Computed values

| Compound | Case | Theory | Remark | Nuclear quadrupole coupling constant C_Q of ¹⁷O [MHz] | ηQ |
|---|---|---|---|---|---|
| non-crystalline In-Ga oxide of metal composition In:Ga = 2:1 | O atom (bonded to 3 In and 1 Ga; 3.12 Å from the defect) at interstitial H (charge -1; as H on metal; nearest metals In at 1.8 Å, In at 1.9 Å, In at 2.9 Å, In at 3.0 Å and Ga at 3.7 Å) | r2SCAN | such values missed their lab check; a learned potential made the glass; usually not the lowest form at this charge | -2.70 | 0.68 |
| non-crystalline In-Ga oxide of metal composition In:Ga = 1:2 | O atom (bonded to 3 Ga at 1.84 to 1.91 Å), defect-free quenched configuration #8 | r2SCAN | such values missed their lab check; a learned potential made the glass | 5.83 | 0.28 |
| amorphous In-Zn oxide (In:Zn = 2:1) | O atom (bonded to 3 In; 2.95 Å from the defect) at an O vacancy with one H 2.8 Å away (charge -1; as H on metal; the missing O was bonded to 3 In; the metals nearest to the vacant site are In at 1.4 Å, Zn at 2.0 Å, Zn at 2.4 Å, In at 2.5 Å and Zn at 3.2 Å) | r2SCAN | such values missed their lab check; a learned potential made the glass; the structure isn't a minimum in HSE06; it may ionize in a larger cell; metals trap two of the electrons, and in HSE06 such forms are almost never as stable as charge +1 | 4.89 | 0.58 |
| amorphous Ga-Zn oxide (Ga:Zn = 2:1) | O atom (bonded to 3 Ga; 3.26 Å from the defect) at an O vacancy (charge +2; the missing O was bonded to 2 Ga and 1 Zn; nearest metals Ga at 1.9 Å, Ga at 2.1 Å, Zn at 2.5 Å, Ga at 3.4 Å and Ga at 3.5 Å) | r2SCAN | such values missed their lab check; a learned potential made the glass | 5.08 | 0.18 |